Simulation summary

HISS run on IrCoCuAl [F-43m, no. 216] finished: volume = 12.9 A^3/atom
PET-OMat-S (machine-learned potential) run on GaAlP2 [I-42d] finished: volume = 20.9 A^3/atom